Simulation summary

Task: estimate the r²SCAN result for Mg3Ba on amorphous SiO2 (remark: a learned potential made the glass).
Answer: effective work function 2.90 eV and work function of the parted electrode 2.28 eV

Q: What does r²SCAN give for a cobalt/amorphous hafnium oxide gate stack (remark: a learned potential made the glass; this method failed a lab check: effective work function on HfO₂)?
A: The effective work function is 4.29 eV.

Task: estimate the r²SCAN result for IrPt on amorphous HfO2 (remark: a learned potential made the glass; this method failed a lab check: effective work function on HfO₂).
Answer: effective work function 5.09 eV

Q: What does r²SCAN give for Y3Pt on amorphous Al2O3 (remark: a learned potential made the glass; this method failed a lab check: effective work function on HfO₂)?
A: The effective work function is 3.39 eV.

Q: What does r²SCAN give for a RuTa/amorphous hafnium silicate gate stack (remark: a learned potential made the glass; this method failed a lab check: effective work function on HfO₂)?
A: The effective work function is 4.27 eV.

Q: What does r²SCAN give for an Au3Hf/amorphous hafnium oxide gate stack (remark: a learned potential made the glass; this method failed a lab check: effective work function on HfO₂)?
A: The effective work function is 3.86 eV.

Task: estimate the r²SCAN result for a CaSn/amorphous silica gate stack (remark: a learned potential made the glass).
Answer: effective work function 3.14 eV, work function of the parted electrode 2.63 eV and unrelaxed work of separation 1.68 J/m²

Q: What does r²SCAN give for Bi3Ti on amorphous HfO2 (remark: a learned potential made the glass; this method failed a lab check: effective work function on HfO₂)?
A: The effective work function is 4.04 eV.

Task: estimate the r²SCAN result for a Sr3Au/amorphous alumina gate stack (remark: a learned potential made the glass; this method failed a lab check: effective work function on HfO₂).
Answer: effective work function 3.29 eV

Task: estimate the r²SCAN result for a HfTa/amorphous hafnium oxide gate stack (remark: a learned potential made the glass; this method failed a lab check: effective work function on HfO₂).
Answer: effective work function 3.60 eV

Task: estimate the r²SCAN result for a PtTa/amorphous silica gate stack (remark: a learned potential made the glass).
Answer: effective work function 4.29 eV, work function of the parted electrode 4.38 eV and unrelaxed work of separation 1.32 J/m²

Task: estimate the r²SCAN result for an Al3Pt/amorphous alumina gate stack (remark: a learned potential made the glass; this method failed a lab check: effective work function on HfO₂).
Answer: effective work function 3.68 eV

Task: estimate the r²SCAN result for a PtRu/amorphous zirconia gate stack (remark: a learned potential made the glass; this method failed a lab check: effective work function on HfO₂).
Answer: effective work function 4.76 eV

Q: What does r²SCAN give for a Ba3Pt/amorphous hafnium oxide gate stack (remark: a learned potential made the glass; this method failed a lab check: effective work function on HfO₂)?
A: The effective work function is 3.23 eV.

Task: estimate the r²SCAN result for Ti3W on amorphous Al2O3 (remark: a learned potential made the glass; this method failed a lab check: effective work function on HfO₂).
Answer: effective work function 3.69 eV

Task: estimate the r²SCAN result for a SbW/amorphous hafnium oxide gate stack (remark: a learned potential made the glass; this method failed a lab check: effective work function on HfO₂).
Answer: effective work function 4.47 eV

Task: estimate the r²SCAN result for Ru3Ti on amorphous ZrO2 (remark: a learned potential made the glass; this method failed a lab check: effective work function on HfO₂).
Answer: effective work function 4.28 eV

Task: estimate the r²SCAN result for a PdPt/amorphous zirconia gate stack (remark: a learned potential made the glass; this method failed a lab check: effective work function on HfO₂).
Answer: effective work function 5.00 eV

Task: estimate the r²SCAN result for an IrW/amorphous hafnium oxide gate stack (remark: a learned potential made the glass; this method failed a lab check: effective work function on HfO₂).
Answer: effective work function 4.25 eV

Task: estimate the r²SCAN result for an AlCa/amorphous hafnium silicate gate stack (remark: a learned potential made the glass; this method failed a lab check: effective work function on HfO₂).
Answer: effective work function 3.47 eV

Q: What does r²SCAN give for an aluminum/amorphous alumina gate stack (remark: a learned potential made the glass; this method failed a lab check: effective work function on HfO₂)?
A: The effective work function is 3.76 eV.

Q: What does r²SCAN give for a Pt3Mg/amorphous silica gate stack (remark: a learned potential made the glass)?
A: The effective work function is 4.02 eV, the work function of the parted electrode is 3.98 eV and the unrelaxed work of separation is 0.837 J/m².

Q: What does r²SCAN give for Ti3Zr on amorphous Al2O3 (remark: a learned potential made the glass; this method failed a lab check: effective work function on HfO₂)?
A: The effective work function is 3.60 eV.

Q: What does r²SCAN give for BaLa on amorphous HfO2 (remark: a learned potential made the glass; this method failed a lab check: effective work function on HfO₂)?
A: The effective work function is 3.21 eV.